Simulation summary

[r2SCAN on r2SCAN+rVV10 geometries] α-cristobalite SiO2 (101) with silanol number αOH = 4.9 nm⁻² (single silanols), O atom (in C13H17HfO4; bonded to 2 O) of the adsorbed product of the step O-Hf(MeCp)2(OMe)* + O3 → O-Hf(MeCp)(OMe)(MeCpO3)* (earlier: Hf(MeCp)2Me(OMe) binds at O-H and loses Me as CH4), coverage 0.61 × 10¹⁴ cm⁻² (remark: the product may have lower forms; less sure, as electrons probably drifted into a level that the hole pulls down): QTAIM charge of O in the presence of the core hole, including the hole's charge = 0.01 e, adsorbate's uptake of Bader electrons in response to core ionisation (overstates the charge transfer) = 0.08
[DFT (r2SCAN)] α-Al2O3, niobium substituting for aluminum, defect charge of +2: 3-atom average of the O net atomic charge (Bader) at 1.9 Å from the defect center = -1.43 e, 3-atom average of the O net atomic charge (Bader) at 2.1 Å from the defect center = -1.53 e, net Bader charge of one aluminum atom located 2.8 Å from the centre of the defect = 2.51 e, 3-atom average of the Al net atomic charge (Bader) at 2.9 Å from the defect center = 2.51 e, 3-atom average of the O net atomic charge (Bader) at 3.2 Å from the defect center = -1.67 e, 2-atom average of the Al net atomic charge (Bader) at 3.3 Å from the defect center = 2.51 e